DFT results

Compound  Symmetry  System  Theory  Remark  Result
YRhPtAu  Pmmm  -  DFT-HSE06  -  compression modulus 160 GPa
Al3P2As  P6_3mc, No. 186  -  DFT-r2SCAN  -  direction-averaged hole mass mh (harmonic mean) 0.382 m_0
MgCdHgZnTe4  Pm  -  PET-MAD-S 1.6 (machine-learned potential)  -  compression modulus 40 GPa
ZrZnAl2  P4/mmm, No. 123  -  optB88-vdW  -  volume 17 Å^3/atom
IrNi2Ag  R-3m  -  DFT-PBEsol  -  formation energy 0.2 eV atom⁻¹
V2CrW3Pt6  C2/m, No. 12  -  PET-OMat-S (machine-learned potential)  not the ground state  G_Hill 131.6 GPa; Young's modulus E in the Hill approximation 332.7 GPa; highest Γ-point phonon frequency of the simulation cell 247.8 cm^-1; ν (Hill average) 0.264; speed of sound (longitudinal, polycrystalline) 4.858 km s⁻¹; transverse elastic wave velocity in the polycrystal 2.752 km s⁻¹
Mg2BeO3  Cc, No. 9  -  MACE-MPA-0 (machine-learned potential)  -  lowest optical phonon frequency at Γ (imaginary shown as negative) 157.6 cm^-1
Au4Ag3  I4/mmm, No. 139  -  DFT (LDA)  doubtful: it includes the strain energy of another functional's geometry  formation energy 0.0 eV atom⁻¹
ScIrCoAl  F-43m, No. 216  -  DFT-PBEsol  -  formation energy -0.8 eV atom⁻¹
AgAs  P-3m1, No. 164  -  PET-OMat-S (machine-learned potential)  -  volume 23 Å^3/atom
Fe2Pd2Al  R-3m, No. 166  -  EAM (force field)  without LO-TO splitting  top zone-centre optical mode 309 cm^-1
MgNb2Ni3  P4/mmm  -  HISS  -  lowest optical phonon frequency at Γ (imaginary shown as negative) 97.09 cm^-1
Rb2ScCl5  P4/mmm  -  DFT-r2SCAN  -  volume 33 Å^3/atom
ScHfTi4  P-6, No. 174  -  DFT-HSE06  doubtful: the cell and its end members may not have kept one structure  mixing enthalpy with respect to P-62m ScTi5 and P-62m ScHf5 26.64 meV per atom
NiAuPb2  P-3m1, No. 164  -2.4% isotropic strain within the (10-10) plane  DFT-HSE06  -  DOS near EF (about ±0.2 eV) 0.423 states/eV per atom; Fermi velocity averaged over the Fermi surface 9.258 10⁵ m/s; average in-plane normal stress (+ tensile, − compressive) -2.203 GPa
MnAl5  P-62m, No. 189  +0.5% isotropic strain within the (0001) plane  SCAN  -  energy difference ΔE with respect to the unstrained lattice 0.693 meV per atom; average in-plane normal stress (+ tensile, − compressive) 1.477 GPa
KBr2  C2/m, No. 12  +4.5% isotropic strain within the (100) plane  DFT-r2SCAN  -  lowest optical phonon frequency at Γ (imaginary shown as negative) 29.33 cm^-1
Rb2SiH6  Fm-3m, No. 225  -  MACE-MPA-0 (machine-learned potential)  -  ν (Hill average) 0.328; speed of sound (longitudinal, polycrystalline) 3.889 km s⁻¹; transverse elastic wave velocity in the polycrystal 1.968 km s⁻¹; θD from elastic constants 269.0 K
Nb3Co2In3  P-62m  -  DFT-PBEsol  -  DOS near EF (about ±0.2 eV) 0.543 states/eV per atom; spin polarization ratio near the Fermi energy -9.41 %; largest local spin magnetic moment μ_spin 0.789 μ_B
VCo3Se4  P-43m, No. 215  -  DFT (LDA)  -  compression modulus 65 GPa
MnSnAl  P4_2/mmc, No. 131  in the MnGaAl lattice  DFT-PBEsol  -  DOS near EF (about ±0.2 eV) 0.599 states/eV per atom; spin polarization ratio near the Fermi energy 14.19 %; largest local spin magnetic moment μ_spin 1.282 μ_B
La2NiO2  I4/mmm, No. 139  in the La2NiN2 lattice  HSE12  -  DOS near EF (about ±0.2 eV) 0.318 states/eV per atom
Zr2CrAu  Fm-3m  on the lattice of Zr2MoAu  BLYP+SOC  -  net spin moment 0.0 μB/atom
MnHgCl2  C2/m, No. 12  +2.4% isotropic strain within the (010) plane  DFT-PBEsol  -  highest Γ-point phonon frequency of the simulation cell 258.4 cm^-1; largest local spin magnetic moment μ_spin 4.401 μ_B; energy difference ΔE with respect to the unstrained lattice 2.134 meV per atom; average in-plane normal stress (+ tensile, − compressive) 0.525 GPa